{"formula": "SiO2(101) [P41212] grown on hexagonal WSe2(0001)", "xc": "r2SCAN+rVV10", "work of separation [J/m²]": 0.344, "shortest distance across [Å]": 2.66, "interface dipole [eV]": 2.05}
{"formula": "cubic CsAu(110) grown on hexagonal MoTe2(0001)", "xc": "r2SCAN+rVV10", "work of separation [J/m²]": 0.340, "shortest distance across [Å]": 3.37, "interface dipole [eV]": -0.828}
{"formula": "trigonal Co2AlSi2(11-20)/monoclinic ZrO2(11-1) Schottky contact", "xc": "r2SCAN+rVV10 with HSE06 band edges", "remark": "this method failed a lab check: a barrier's change between two metals on one substrate", "electron barrier [eV]": 1.31, "hole barrier [eV]": 3.89}
{"formula": "AlCu4", "sg": "P213", "xc": "r2SCAN", "density [g/cm³]": 7.66, "energy above competing phases [meV/atom]": 39, "cohesive energy [eV/atom]": 3.96, "states at Fermi level [per eV per atom]": 0.26}
{"formula": "orthorhombic TiSi(210) grown on tetragonal AgYTe2(001)", "xc": "r2SCAN+rVV10", "remark": "this method failed a lab check: work of separation", "work of separation [J/m²]": 0.920}
{"formula": "Ga3Rh2Fe3", "sg": "R3m", "xc": "r2SCAN", "density [g/cm³]": 9.24, "energy above competing phases [meV/atom]": 127, "cohesive energy [eV/atom]": 4.47, "states at Fermi level [per eV per atom]": 0.61}
{"formula": "cubic Na(110) grown on rhombohedral CaGa2As2(11-20)", "xc": "r2SCAN+rVV10", "shortest distance across [Å]": 2.74, "interface dipole [eV]": -0.803}
{"formula": "tetragonal AlGaAs2(001) [zincblende (100)] on cubic LiH(100)", "xc": "r2SCAN+rVV10 with HSE06 band edges", "valence offset (film less substrate) [eV]": 1.48, "conduction offset (film less substrate) [eV]": -0.731}